Calculations on a neutral Al monovacancy (site 2 of 4) in Sr3CaAl8 (space group Cm) (36-atom host supercell) with r2SCAN+SOC yield an electronic DOS in a window of about ±0.4 eV centered on the Fermi energy of 0.468 states/eV per atom.
With HSE, we obtain for a neutral N vacancy (site 2 of 3) in Ga4N3As (space group Pmn21) (32-atom cell) an electronic DOS in a window of about ±0.4 eV centered on the Fermi energy of 0.107 states/eV per atom.
Calculations on a W-on-Bi substitution (site 1 of 2) in InBi4Te7 (space group P-3m1) (doped with 25% tungsten) with rev-vdW-DF2 yield an electronic DOS in a window of about ±0.4 eV centered on the Fermi energy of 0.465 states/eV per atom.
With HSE03, we obtain for HfTa2C2 (space group Immm) an electronic DOS in a window of about ±0.4 eV centered on the Fermi energy of 0.265 states/eV per atom.
With HSE, we obtain for Ca2Pt3Zn (space group R-3m) an electronic DOS in a window of about ±0.4 eV centered on the Fermi energy of 0.277 states/eV per atom.
Calculations on Co7ReFe8 (space group Fd-3m) (far configuration) with GGA-PBEsol yield an electronic DOS in a window of about ±0.4 eV centered on the Fermi energy of 1.093 states/eV per atom, a near-EF spin polarization of -40.76 %, a net spin magnetization integrated over the cell of 64.73 Bohr magnetons and a maximum local spin moment of 2.769 Bohr magnetons.
Calculations on a neutral Ti monovacancy in TiRhAl5 (space group P4/mmm) (28-atom host supercell) with r²SCAN yield an electronic DOS in a window of about ±0.4 eV centered on the Fermi energy of 0.340 states/eV per atom.
With GGA-PBEsol, we obtain for Li2Ta3N5 (space group C2/m) an electronic DOS in a window of about ±0.4 eV centered on the Fermi energy of 0.177 states/eV per atom.
Calculations on Hf3Pd4Si4 (space group Immm) with HSE yield an electronic DOS in a window of about ±0.4 eV centered on the Fermi energy of 0.225 states/eV per atom.
Calculations on an In-on-Al substitution in MoCo3Al2 (space group P4/mmm) (doped with 12.5% indium) with HSE12s (remark: doubtful: the cell isn't fully relaxed) yield an electronic DOS in a window of about ±0.4 eV centered on the Fermi energy of 0.236 states/eV per atom.
Calculations on a Se-on-C substitution in hexagonal WC (space group P-6m2) (substitution level 1/18) with GGA-PBEsol yield an electronic DOS in a window of about ±0.4 eV centered on the Fermi energy of 0.124 states/eV per atom.
With r²SCAN, we obtain for Ag12SnSb3 (space group Fmm2) an electronic DOS in a window of about ±0.4 eV centered on the Fermi energy of 0.227 states/eV per atom and an enthalpy of mixing ΔH_mix from the Pmmn end members Ag3Sn and Ag3Sb of -0.522 meV atom⁻¹.
Calculations on a neutral Mo monovacancy (3-fold site) in TaMoC2 (space group P-6) (36-atom host supercell) with HSE yield an electronic DOS in a window of about ±0.4 eV centered on the Fermi energy of 0.214 states/eV per atom.
Calculations on Pt4NiCuAl9 (space group Cm) with vdW-DF2 yield an electronic DOS in a window of about ±0.4 eV centered on the Fermi energy of 0.465 states/eV per atom.
With HSE, we obtain for a Ni-on-Cu substitution in A-site-ordered perovskite NaCu3V4O12 (substitution level 1/6) an electronic DOS in a window of about ±0.4 eV centered on the Fermi energy of 0.117 states/eV per atom, a near-EF spin polarization of 99.98 %, a net spin magnetization integrated over the cell of 3 Bohr magnetons and a maximum local spin moment of 1.699 Bohr magnetons.
With rev-vdW-DF2, we obtain for Li substituting for Mg (site 5 of 5) in Mg15Y (space group P-6m2) (1 in 30) an electronic DOS in a window of about ±0.4 eV centered on the Fermi energy of 0.448 states/eV per atom.
With LDA, we obtain for Sr2Zn7In (space group P-4m2) an electronic DOS in a window of about ±0.4 eV centered on the Fermi energy of 0.470 states/eV per atom.
Calculations on a Ge-on-C substitution in B1 TiC (substitution level 1/27) with r²SCAN yield an electronic DOS in a window of about ±0.4 eV centered on the Fermi energy of 0.152 states/eV per atom.
With r²SCAN, we obtain for a neutral Zr antisite on the Hf site in HfZr3Sn2N2 (space group P3m1) (32-atom host supercell) (remark: doubtful) an electronic DOS in a window of about ±0.4 eV centered on the Fermi energy of 0.458 states/eV per atom.
With r2SCAN+D3(BJ), we obtain for Hf5Zr2N2 (space group C2/m) an electronic DOS in a window of about ±0.4 eV centered on the Fermi energy of 0.805 states/eV per atom.
Calculations on Sb2AsTe2 (space group C2/m) with r2SCAN+D3(BJ) yield an electronic DOS in a window of about ±0.4 eV centered on the Fermi energy of 0.191 states/eV per atom.
With GGA-PBEsol, we obtain for a Ta-on-Sc substitution in Sc2Rh5B2Ge (space group P4/mbm) (substitution level 1/8) an electronic DOS in a window of about ±0.4 eV centered on the Fermi energy of 0.315 states/eV per atom.
With r²SCAN, we obtain for Mo2Cr (space group P-3m1) an electronic DOS in a window of about ±0.4 eV centered on the Fermi energy of 0.705 states/eV per atom.
With GGA-PBEsol, we obtain for a Cu-on-Mn substitution in MnAl6 (space group Cmcm) (substitution level 1/4) an electronic DOS in a window of about ±0.4 eV centered on the Fermi energy of 0.360 states/eV per atom.